{"compound": "Sn5Ge3Si4", "space_group": "P3m1", "method": "HSE06", "theoretical gap between filled and empty levels [eV]": 0.034}